Calculated properties

Crystal  Symmetry  Case  Theory  Remark  Computed VBM–CBM gap [eV]  experiment
Li2V5F12  P-3, trigonal  -  r2SCAN+rVV10  -  2.5  -
fluorite-type MnF2  -  -  HSE06+D3  -  5.3  MnF2 (rutile, P42/mnm): band gap 9.0 eV
AcBi2NiReO9  P21, monoclinic  -  r2SCAN+U  -  0.6  -
TlBiF4  R-3m, rhombohedral  -  G0W0 with spin-orbit coupling  -  5.9  -
PbI2  P21/c, monoclinic  -  HSE  -  2.9  PbI2 (P-3m1): band gap 2.4 eV
LiBePO4  R3, rhombohedral  -  r2SCAN0  -  9.5  -
demicheleite-(I) (BiSI)  Pnma, orthorhombic  -  DD-RSH-CAM with spin-orbit coupling  -  1.9  optical gap 1.58 eV (light polarised E perpendicular to c)
ZnAlF5  Immm, orthorhombic  -  r2SCAN0  -  9.3  -
CsCaBi  P4/nmm  start: HSE06  GW (G₀W₀@HSE06)  -  2.1  -
MnUO4  R-3m, rhombohedral  -  r2SCAN+rVV10  -  0.8  -
Mg2In2Te2Se3  C2, monoclinic  -  HSE06+D3  -  2.2  -
YScCl3  C2/m, monoclinic  -  HSE  -  1.2  -
LaCu3Zn2  P6/mmm  -  r²SCAN  -  0.0  -
RbAuBr3Cl  Pc, monoclinic  -  HSE  -  2.5  -
CaP4O11  P21/c, monoclinic  -  r2SCAN+rVV10  -  6.2  -
Na3PrS3  R-3c, rhombohedral  -  HSE  4f levels left out  2.7  -
Sc2Ti2MnPt5  Cmcm, orthorhombic  -  r²SCAN  -  0.0  -
PbSbO2Cl  Cmcm  -  HSE  -  2.8  -
TiMo2C2  Pbcn, orthorhombic  -  r²SCAN  -  0.0  -
Ba2RhNbO6  Fm-3m  -  r2SCANh  -  2.4  -
TiV5As2  P-4m2  -  GGA-PBEsol  -  0.0  -
V2F9  R-3, rhombohedral  -  r2SCAN+U  -  1.2  -
As3PTeS4  P-1, triclinic  -  r2SCAN+D4  -  1.4  -
CaOs2Si2  I4/mmm  -  GGA-PBE  -  0.0  -